Within HSE06, vanadium substituting for B in BN (F-43m, #216) (charge +1, spin 1/2, about D2d symmetry, nucleus: B with 4 N at 1.54 to 1.57 Å, 2.62 Å from the atom with the most spin, mean of 4 alike) (remark: in a test radical the isotropic part was over 25% off the all-electron value) is found to have an isotropic ¹¹B hyperfine coupling a of -0.07 MHz and an axial ¹¹B hyperfine coupling b (A∥ = a + 2b) of 1.30 MHz.